Calculated properties

| crystal | symmetry | method | remark | result |
|---|---|---|---|---|
| Rh₂Ca₃Ba₂ | C2/m, #12 | r2SCAN | - | elastic constant (C11) 28.7 GPa; elastic constant (C12) 19.0 GPa; elastic constant (C13) 13.5 GPa; elastic constant (C22) 51.3 GPa; elastic constant (C23) 19.2 GPa; elastic constant (C33) 37.2 GPa |
| Zn₂Pt₂Mg₃ | C2/m, #12 | r2SCAN | elastically unstable | elastic constant (C44) 29.5 GPa; elastic constant (C55) 29.8 GPa; elastic constant (C66) 55.1 GPa; elastic constant (C15) -40.7 GPa; elastic constant (C25) 42.1 GPa; elastic constant (C35) -0.1 GPa |
| Sr2MnTaO6 | P21/c | r2SCAN+U | - | elastic constant (C11) 275 GPa; elastic constant (C12) 87.5 GPa; elastic constant (C13) 124 GPa; elastic constant (C22) 295 GPa; elastic constant (C23) 111 GPa; elastic constant (C33) 202 GPa |
| AuRhZr₆ | Pm3̄, #200 | r2SCAN | elastically unstable | elastic constant (C11) 194 GPa; elastic constant (C12) 90.2 GPa; elastic constant (C44) -7.0 GPa |
| ordered Sr₀.₅Ca₀.₅PdGa | P3̄m1, #164 | r2SCAN | - | elastic constant (C11) 104 GPa; elastic constant (C12) 80.9 GPa; elastic constant (C13) 47.9 GPa; elastic constant (C33) 41.6 GPa; elastic constant (C44) 22.7 GPa; elastic constant (C14) 0.7 GPa |
| BaCuPS4 | I-4 | r2SCAN+rVV10 | - | elastic constant (C16) 1.6 GPa |
| CdAg₂SiTe₃S | Cm, #8 | r2SCAN+rVV10 | - | elastic constant (C11) 68.9 GPa; elastic constant (C12) 30.6 GPa; elastic constant (C13) 40.4 GPa; elastic constant (C22) 75.1 GPa; elastic constant (C23) 41.5 GPa; elastic constant (C33) 57.3 GPa |
| Ga₂ZnLa₅ | I4/mcm, #140 | r2SCAN | - | elastic constant (C11) 62.6 GPa; elastic constant (C12) 35.7 GPa; elastic constant (C13) 32.3 GPa; elastic constant (C33) 39.9 GPa; elastic constant (C44) 20.6 GPa; elastic constant (C66) 17.8 GPa |
| Ga₃CuPt₄La₂ | P4̄m2, #115 | r2SCAN | - | elastic constant (C11) 159 GPa; elastic constant (C12) 106 GPa; elastic constant (C13) 119 GPa; elastic constant (C33) 169 GPa; elastic constant (C44) 46.6 GPa; elastic constant (C66) 18.0 GPa |
| Au₄PdBa₇ | Cm, #8 | r2SCAN | - | elastic constant (C46) 0.5 GPa |
| Dy3PbC | Pm-3m | r2SCAN | - | elastic constant (C11) 187 GPa; elastic constant (C12) 34.9 GPa; elastic constant (C44) 57.7 GPa |
| cubic cadmium(II) selenide | F4̄3m, #216 | r2SCAN+rVV10 | - | elastic constant (C11) 64.6 GPa; elastic constant (C12) 48.8 GPa; elastic constant (C44) 21.6 GPa |